When Ni2GaSb [P-6m2, No. 187] is calculated with PET-OMat-S (machine-learned potential) (remark: without LO-TO splitting), the highest zone-center phonon frequency is 273 cm-1. When Ba2AuN [R-3m, No. 166] is calculated with DFT (r2SCAN) (remark: without LO-TO splitting), the highest zone-center phonon frequency is 337 cm-1. We ran DFT (r2SCAN) on Na2LaBiTeS3 [Pm, No. 6] (+1% strain along the [001] axis, no transverse cell relaxation) (remark: without LO-TO splitting) and found that its highest zone-center phonon frequency is 245 cm-1. When NiAu4In [P4/mmm, No. 123] (same cell size and shape as NiAu4Ag) is calculated with DFT (r2SCAN) (remark: without LO-TO splitting), the highest zone-center phonon frequency is 221 cm-1. We ran DFT (PBEsol) on LaFeGe3 [I4mm, No. 107] (remark: without LO-TO splitting) and found that its highest zone-center phonon frequency is 315 cm-1. We ran DFT (r2SCAN) on Pd5Li [Cmmm] (remark: without LO-TO splitting) and found that its highest zone-center phonon frequency is 354 cm-1. When KTiO3 [C2/m, No. 12] is calculated with hybrid DFT (HSE06) (remark: without LO-TO splitting), the highest zone-center phonon frequency is 970 cm-1. When MgSc2InN [P4/mmm, No. 123] is calculated with N12 (remark: without LO-TO splitting), the highest zone-center phonon frequency is 467 cm-1.